First-principles data

HSE06 predicts that the (010) surface of Sr2MgSb2 (Cmc21) (8.8 Å film) has an E_vac − E_CBM of 2.05 eV.
MS-PBEl gives the (100) surface of CaMgGe (Pnma) (7.4 Å film) an E_vac − E_CBM of 1.82 eV.